{"formula": "Ir(111) (ε = −2%, T = 300 °C)", "xc": "RPBE", "mean d-band energy [eV]": -2.32, "lowest exchange energy Eex with the second layer [eV]": 0.00}
{"formula": "Ni3Pd/Ni(111) at −1.3% strain", "xc": "Our DFT code (PBE)", "mean d-band energy [eV]": -1.60, "lowest exchange energy Eex with the second layer [eV]": 0.70, "OH adsorption energy relative to the scaling line [eV]": 0.01, "ORR overpotential [V]": 1.45}
{"formula": "Pd3Ag/Ru(0001) slab strained by +2% and held at 200 °C", "xc": "VASP (RPBE)", "mean d-band energy [eV]": -1.99, "lowest exchange energy Eex with the second layer [eV]": 1.59, "vibrational frequency of the C–O stretch of CO on the atop site [1/cm]": 2052, "fractional coverage of CO [ML]": 0.19}
{"formula": "Pd3Sn/Ru/Pt(111) at −2% strain, 150 °C", "xc": "Our DFT code (PBE)", "mean d-band energy [eV]": -2.56, "lowest exchange energy Eex with the second layer [eV]": 0.67, "Ead of CO [eV]": -1.14, "adsorbate–substrate stretch frequency of on-top CO [1/cm]": 408}
{"formula": "layer of palladium on the (111) face of silver", "xc": "Our DFT code (PBE)", "mean d-band energy [eV]": -1.62, "lowest exchange energy Eex with the second layer [eV]": -0.39, "OH adsorption energy relative to the scaling line [eV]": 0.05, "ORR overpotential [V]": 1.06}
{"formula": "Pd3Au/Pt/Ru(0001)", "xc": "Our DFT code (PBE)", "mean d-band energy [eV]": -2.02, "lowest exchange energy Eex with the second layer [eV]": 0.18, "ORR overpotential [V]": 0.778}
{"formula": "Pd/Rh(111) at −1.3% strain", "xc": "VASP (RPBE)", "mean d-band energy [eV]": -2.01, "lowest exchange energy Eex with the second layer [eV]": 0.41, "OH adsorption energy relative to the scaling line [eV]": 0.06, "ORR overpotential [V]": 0.653}
{"formula": "Rh3Cu/Ir(111) slab strained by +1.5% and held at 180 °C", "xc": "RPBE", "mean d-band energy [eV]": -1.62, "lowest exchange energy Eex with the second layer [eV]": 0.27}
{"formula": "Pt3Ag/Rh/Ir(111) under +2% strain at 150 °C", "xc": "VASP (RPBE)", "mean d-band energy [eV]": -2.09, "lowest exchange energy Eex with the second layer [eV]": 0.52, "vibrational frequency of the C–O stretch of CO on the atop site [1/cm]": 2058, "fractional coverage of CO [ML]": 0.25}
{"formula": "−2%-strained Pt/Rh(111) at 150 °C", "xc": "Our DFT code (PBE)", "mean d-band energy [eV]": -2.78, "lowest exchange energy Eex with the second layer [eV]": 0.26, "adsorbate–substrate stretch frequency of on-top CO [1/cm]": 505, "desorption T [K]": 354, "fractional coverage of CO [ML]": 0.25}
{"formula": "Pd3Cu/Ir(111) slab strained by −0.3% and held at 180 °C", "xc": "VASP (RPBE)", "mean d-band energy [eV]": -1.98, "lowest exchange energy Eex with the second layer [eV]": 0.54, "vibrational frequency of the C–O stretch of CO on the atop site [1/cm]": 2062, "fractional coverage of CO [ML]": 0.41}
{"formula": "Ag3Pd/Pd(111) at +0.8% strain, 90 °C", "xc": "Our DFT code (PBE)", "mean d-band energy [eV]": -3.60, "lowest exchange energy Eex with the second layer [eV]": 0.12, "adsorbate–substrate stretch frequency of on-top CO [1/cm]": 447, "fractional coverage of CO [ML]": 0.25}
{"formula": "Cu-terminated Cu/Re bilayer supported on Ru(0001) at T = 0 °C", "xc": "Our DFT code (PBE)", "mean d-band energy [eV]": -2.65, "lowest exchange energy Eex with the second layer [eV]": 1.90, "adsorbate–substrate stretch frequency of on-top CO [1/cm]": 419, "fractional coverage of CO [ML]": 0.63}
{"formula": "−2%-strained Rh/Ir(111) at 180 °C", "xc": "VASP (RPBE)", "mean d-band energy [eV]": -1.88, "lowest exchange energy Eex with the second layer [eV]": -0.06, "Ead of CO [eV]": -1.55, "vibrational frequency of the C–O stretch of CO on the atop site [1/cm]": 2041}
{"formula": "Pt3Ag/Ru(0001) under +2% strain", "xc": "Our DFT code (PBE)", "mean d-band energy [eV]": -2.52, "lowest exchange energy Eex with the second layer [eV]": 1.17, "OH adsorption energy relative to the scaling line [eV]": 0.02, "ORR overpotential [V]": 0.794}
{"formula": "Rh3Cu/Ru(0001) under −1% strain", "xc": "VASP (RPBE)", "mean d-band energy [eV]": -1.74, "lowest exchange energy Eex with the second layer [eV]": 0.52, "OH adsorption energy relative to the scaling line [eV]": -0.06, "ORR overpotential [V]": 1.35}
{"formula": "Pd3Pt/Rh(111) slab strained by −1.7% and held at 50 °C", "xc": "VASP (RPBE)", "mean d-band energy [eV]": -2.08, "lowest exchange energy Eex with the second layer [eV]": 0.37, "adsorbate–substrate stretch frequency of on-top CO [1/cm]": 485, "desorption T [K]": 343, "fractional coverage of CO [ML]": 0.25}
{"formula": "palladium (111) held at 150 °C", "xc": "RPBE", "mean d-band energy [eV]": -1.72, "lowest exchange energy Eex with the second layer [eV]": 0.00}
{"formula": "Au overlayer on Pd(111) (+1.5% applied strain)", "xc": "VASP (RPBE)", "mean d-band energy [eV]": -2.97, "lowest exchange energy Eex with the second layer [eV]": 0.15, "ORR overpotential [V]": 0.817, "dissolution potential U_diss [V]": 1.63}
{"formula": "Pt3Sn/Re/Pt(111) under −2% strain at 150 °C", "xc": "RPBE", "mean d-band energy [eV]": -2.91, "lowest exchange energy Eex with the second layer [eV]": 1.25, "Ead of CO [eV]": -0.532}
{"formula": "+2%-strained Pt/Ir(111) at 110 °C", "xc": "RPBE", "mean d-band energy [eV]": -2.50, "lowest exchange energy Eex with the second layer [eV]": 0.64}
{"formula": "Pt3Sn/Pt(111) slab strained by +1.5% and held at 100 °C", "xc": "VASP (RPBE)", "mean d-band energy [eV]": -2.04, "lowest exchange energy Eex with the second layer [eV]": 0.23, "adsorbate–substrate stretch frequency of on-top CO [1/cm]": 493, "desorption T [K]": 368, "fractional coverage of CO [ML]": 0.43}
{"formula": "Ir(111) covered with a layer of Rh3Ru", "xc": "Our DFT code (PBE)", "mean d-band energy [eV]": -2.06, "lowest exchange energy Eex with the second layer [eV]": -0.33, "ORR overpotential [V]": 1.60, "hydrogen overvoltage [V]": 0.31}
{"formula": "−0.5%-strained Rh/Ru(0001) at 220 °C", "xc": "Our DFT code (PBE)", "mean d-band energy [eV]": -2.13, "lowest exchange energy Eex with the second layer [eV]": 0.34, "Ead of CO [eV]": -1.63, "vibrational frequency of the C–O stretch of CO on the atop site [1/cm]": 2027, "fractional coverage of CO [ML]": 0.73}
{"formula": "Rh/Ir/Ru(0001) surface strained by +2%", "xc": "Our DFT code (PBE)", "mean d-band energy [eV]": -1.88, "lowest exchange energy Eex with the second layer [eV]": 0.13, "ORR overpotential [V]": 1.50, "hydrogen overvoltage [V]": 0.44, "dissolution potential U_diss [V]": 0.72}
{"formula": "Rh3Ag/Ir(111) slab strained by +1% and held at 150 °C", "xc": "Our DFT code (PBE)", "mean d-band energy [eV]": -1.81, "lowest exchange energy Eex with the second layer [eV]": 0.24, "Ead of CO [eV]": -2.00, "vibrational frequency of the C–O stretch of CO on the atop site [1/cm]": 2012}
{"formula": "Ru/Re(0001) at −2% strain, 100 °C", "xc": "RPBE", "mean d-band energy [eV]": -1.64, "lowest exchange energy Eex with the second layer [eV]": 0.46, "Ead of CO [eV]": -1.37}
{"formula": "layer of platinum on the (0001) face of ruthenium", "xc": "RPBE", "mean d-band energy [eV]": -2.57, "lowest exchange energy Eex with the second layer [eV]": 0.93, "OH adsorption energy relative to the scaling line [eV]": 0.05}
{"formula": "Pt overlayer on Pd(111) (−1.5% applied strain)", "xc": "VASP (RPBE)", "mean d-band energy [eV]": -1.97, "lowest exchange energy Eex with the second layer [eV]": 0.04, "ORR overpotential [V]": 0.526}
{"formula": "Pt/Rh/Pd(111) surface strained by +0.5%", "xc": "VASP (RPBE)", "mean d-band energy [eV]": -2.15, "lowest exchange energy Eex with the second layer [eV]": 0.17, "OH adsorption energy relative to the scaling line [eV]": 0.17, "ORR overpotential [V]": 0.638}
{"formula": "Cu3Au/Pt(111)", "xc": "VASP (RPBE)", "mean d-band energy [eV]": -1.79, "lowest exchange energy Eex with the second layer [eV]": -0.51, "OH adsorption energy relative to the scaling line [eV]": -0.49, "ORR overpotential [V]": 1.63}
{"formula": "Pd3Au/Pd(111) at −0.2% strain, 60 °C", "xc": "VASP (RPBE)", "mean d-band energy [eV]": -1.53, "lowest exchange energy Eex with the second layer [eV]": 0.37, "Ead of CO [eV]": -1.59, "fractional coverage of CO [ML]": 0.50}